Simulation summary

With PBEsol, we obtain for the (1 0 1) facet of BaSrCl4 (P4/mmm, tetragonal) (4.1 Å film) an avg. NN distance rNN of 3.035 Å, a film thickness measured between the outermost atomic centers of 2.213 Å and a minimum nearest-neighbour distance of 2.993 Å.

With PBE, we obtain for the (001) surface of CsBSe3 (P21/c) (8.9 Å film) a valence band maximum below the vacuum level of 4.5 eV.

Calculations on a sheet of LiCuBr2 (P-4m2) (4 layers) with HSE06 yield a computed band gap of 3.7 eV.

Calculations on the (0001) facet of SnGe (P-6m2, hexagonal) (14.4 Å film, hydrogen-capped) with LDA yield a DOS near EF (about ±0.2 eV) of 0.019 states/eV per atom and an excess energy per unit surface area vs. the bulk and free H2 molecules of 0.292 J/m².

Calculations on the (0 0 1) facet of TiNiSi2 (Pmmn, orthorhombic) (14.5 Å film) with PW91 yield a DOS near EF (about ±0.2 eV) of 0.600 states/eV per atom.

With PBE, we obtain for the (0 0 1) facet of Mg2ZnO3 (Immm, orthorhombic) (18.1 Å film) an avg. NN distance rNN of 2.089 Å, a film thickness measured between the outermost atomic centers of 16.65 Å and a minimum nearest-neighbour distance of 2.010 Å.

With HSE06@PBE, we obtain for the (0 1 0) facet of alpha-lithium metaborate (8.7 Å film) a valence band maximum below the vacuum level of 7.8 eV.

Calculations on Pb substituting for In (site 1 of 2) in InGaPSb (Pm, monoclinic) (1 in 8) with PBE+D3(BJ) (remark: doubtful: it includes the strain energy of another functional's geometry) yield a substitution energy E_sub of 0.9 eV.

With r2SCAN, we obtain for YSc3HfZrO10 (Cm, monoclinic) an average electron effective mass of 2.84 mₑ.

With PBEsol, we obtain for P substituting for S (site 3 of 5) in a sheet of HfSn2S5Se (10% P) an out-of-plane distance between the outermost atoms of 3.295 Å, an average of the 3 shortest interatomic distances from the doping site of 2.582 Å and a ΔA_atom/A_atom of -0.487 %.

Calculations on Pt substituting for Co in C15 TaCo2 (Fd-3m) (1 in 16) with PBE yield a DOS near EF (about ±0.4 eV) of 1.413 states/eV per atom, a spin polarization near EF of -14.14 % and a largest local spin magnetic moment μ_spin of 0.407 μB.

With PBE, we obtain for the (11-20) surface of BePdF6 (R-3) (12.0 Å film) a surface energy of 0.4 J/m².

Calculations on Ag3Cr3Se2STe3 (Cm, monoclinic) with rSCAN (remark: doubtful: it includes the strain energy of another functional's geometry) yield a ΔH_mix relative to AgCrSeTe (R3m) and AgCrSTe (R3m) of -3.142 meV per atom.

With HSEsol, we obtain for willemite-II trisilicon tetranitride a computed largest gap near EF of 5.421 eV and a computed gap between the highest occupied and lowest unoccupied levels of 5.421 eV. When Si3N4 (amorphous) is measured, the band gap is 5.0 eV (298 K).

With PBE, we obtain for the (0 1 0) facet of PtNiGeSi (Pmc21, orthorhombic) (6.0 Å film) a DOS near EF (about ±0.2 eV) of 0.626 states/eV per atom.

Calculations on Hf2Te3Se (P3m1, trigonal) with PBE+D3(BJ) yield a computed band gap of 0.0 eV.

Calculations on BaCdOSe (Pm, monoclinic) with PW91 (remark: doubtful: it includes the strain energy of another functional's geometry) yield a formation energy from the elements of -1.7 eV atom⁻¹.

Calculations on the (1 0 0) facet of In4GaP5 (Imm2, orthorhombic) (4.1 Å film) with r2SCAN yield a valence band maximum below the vacuum level of 5.6 eV.

With HSE06@PBE, we obtain for neutral Se on the S site (next to 3 Sn) in SnGeSSe (Pm, monoclinic) (32-atom cell) a computed largest gap near EF of 0.938 eV and a computed gap between the highest occupied and lowest unoccupied levels of 0.938 eV.

With r2SCAN, we obtain for the (0 1 0) facet of Sc3In2N5 (Immm, orthorhombic) (6.8 Å film) an electron affinity (EA) of 2.4 eV.

Calculations on In substituting for Sn (4-fold site) in Sn3N4 (I41/amd) (1 in 12) with LDA yield a total spin magnetic moment of the cell of 1 μB and a largest local spin magnetic moment μ_spin of 0.091 μB.

With PBEsol, we obtain for a neutral Si vacancy (site 1 of 2) in HfZrSi2O8 (I-4m2) (36-atom cell) a mean outward displacement of first-shell atoms from the defect site of 0.048 Å and a greatest distance moved by any host atom of 0.075 Å.

Calculations on a sheet of BaZrTe6 (Amm2, orthorhombic) (2 layers) with LDA (remark: doubtful) yield a DOS near EF (about ±0.2 eV) of 0.394 states/eV per atom.

Calculations on the (100) surface of YNi2B2C (I4/mmm) (7.0 Å film) with PBE yield a DOS near EF (about ±0.2 eV) of 0.480 states/eV per atom.

Calculations on the (10-10) facet of HgZnS2 (P63mc, hexagonal) (3.4 Å film) with HSE06 yield an electron affinity (EA) of 3.7 eV.

Calculations on a neutral In vacancy (site 1 of 6) in In6PAs5 (P3m1) (36-atom cell, from the pure elements) with PBEsol (remark: doubtful: it includes the strain energy of another functional's geometry) yield a formation enthalpy of 3.3 eV.

Calculations on MgIn2As (Cm, monoclinic) with PBEsol yield a DOS near EF (about ±0.4 eV) of 0.276 states/eV per atom.

Calculations on the (1 1 1) facet of dicesium tin hexaiodide double perovskite (6.7 Å film) with PBEsol yield an avg. NN distance rNN of 3.095 Å, a film thickness measured between the outermost atomic centers of 3.320 Å and a minimum nearest-neighbour distance of 2.872 Å.

Calculations on Y2SSe2 (P-6m2, hexagonal) with PBE yield a lowest Γ-point phonon frequency excluding acoustic modes (imaginary reported as negative) of -40.32 cm-1.

With PET-OMat-S+D3(BJ) (machine-learned potential), we obtain for a neutral vacancy on the Sb sublattice in Ga3PAsSb (Imm2, orthorhombic) (30-atom cell, from the pure elements) a formation enthalpy of 1.5 eV.

Calculations on zinc blende tin monocarbide with PBEsol yield a lattice parameter a of 5.027 Å, a calculated density of 6.834 g/cc, an avg. NN distance rNN of 2.177 Å and a closest contact distance among atoms other than hydrogen of 2.177 Å.

Calculations on the (010) surface of CdMnZnTe3 (Imm2) (4.4 Å film) with PET-OMat-S (machine-learned potential) yield a surface energy of 0.2 J/m².